According to r2SCAN shifted to the HSE06 gap, AlZnON (Pca21, #29) has a na(589 nm) of 1.99, a nb(589 nm) of 2.00 and a nc(589 nm) of 2.01.

According to r2SCAN+rVV10 shifted to the HSE06 gap, gamma-NH4I has a refractive index at 589 nm (E ⊥ c) of 1.89 and a nc(589 nm) of 1.88. In the lab, NH4I (phase not stated) shows a refractive index of 1.7031 (at 589 nm, cubic). In the lab, NH4I (rock-salt (B1), Fm-3m) shows a refractive index of 1.7007 (at 589 nm).

According to r2SCAN+rVV10 shifted to the HSE06 gap, KSrPS4 (Pnma) has a na(589 nm) of 2.09, a nb(589 nm) of 2.10 and a nc(589 nm) of 2.11.

At the r2SCAN+U shifted to the HSE06 gap level, VZnNaF6 (P-31c, #163) shows a refractive index at 589 nm (E ⊥ c) of 1.49 and a nc(589 nm) of 1.44.

According to r2SCAN shifted to the HSE06 gap, kozyrevskite (Cu4O9As2) has a na(589 nm) of 2.11, a nb(589 nm) of 2.02 and a nc(589 nm) of 1.93.

At the r2SCAN shifted to the HSE06 gap + spin-orbit coupling level, NaCsPo (P4/nmm, #129) shows a refractive index at 589 nm (E ⊥ c) of 2.50 and a nc(589 nm) of 2.53.

According to r2SCAN+U shifted to the HSE06 gap, MgNiSnO9P2 (Pnma, #62) has a na(589 nm) of 1.70, a nb(589 nm) of 1.70 and a nc(589 nm) of 1.67.

At the r2SCAN+U shifted to the HSE06 gap level, Fe9(PO4)8 (P-1) shows an index of refraction at 589 nm along a principal axis tilted 34° from b of 1.72, a refractive index at 29° from [001] at a wavelength of 589 nm of 1.91 and a refractive index at 61° from [001] at a wavelength of 589 nm of 1.94.

According to r2SCAN+U shifted to the HSE06 gap, CoNa2GeO4 (Pmn21, #31) has a na(589 nm) of 1.74, a nb(589 nm) of 1.71 and a nc(589 nm) of 1.72.

According to r2SCAN+U shifted to the HSE06 gap, RbCo(SeO4)2 (P-1) has a refractive index at 32° from [001] at a wavelength of 589 nm of 1.86, an index of refraction at 589 nm along a principal axis tilted 42° from b of 1.88 and a refractive index at 589 nm for light polarized at 22° to a of 1.95.

According to r2SCAN+rVV10 shifted to the HSE06 gap, WNiRb2S4 (Fddd, #70) has a na(589 nm) of 3.31, a nb(589 nm) of 3.04 and a nc(589 nm) of 2.65.

At the r2SCAN shifted to the HSE06 gap level, Ba2ReO5 (Pnma) shows a na(589 nm) of 2.46, a nb(589 nm) of 2.65 and a nc(589 nm) of 2.24.